Calculated properties

Q: What does r²SCAN give for a-Ni0.66W0.34 (remark: a learned potential made the glass; some cells are partly ordered; this method failed its lab check)?
A: The total thermal conductivity at 300 K is 6.15 W/(m K), the electronic thermal conductivity at 300 K is 5.54 W/(m K) and the vibrational thermal conductivity at 300 K is 0.61 W/(m K).